Simulation summary

| Compound | Case | Functional | Remark | Oxygen-17 quadrupolar coupling C_Q [MHz] |
|---|---|---|---|---|
| amorphous InGaZnO4 of low density (5.24 g/cm³) | O atom (bonded to 2 In and 1 Ga; 2.81 Å from the defect) at an O vacancy (charge +2; the missing O was bonded to 2 Ga and 1 Zn; nearest metals Zn at 2.3 Å, Ga at 2.5 Å, Ga at 2.7 Å, In at 3.3 Å and Ga at 3.8 Å) | HSE06 on r2SCAN geometries | such values missed their lab check; a learned potential made the glass; includes a lasting rearrangement of the glass; the sign means little, as η is near 1 | 3.23 |